DFT results

Calculations on Mg4PtAu in R-3m with r²SCAN yield a width of the hyperbolic region of 0.00 eV and a mean interband ε″ (800–2500 nm) of 28.

Calculations on Pt5Al2Si in Pbam with r²SCAN yield a ρ × λ (worst axis) of 18.5 ×10⁻¹⁶ Ω m².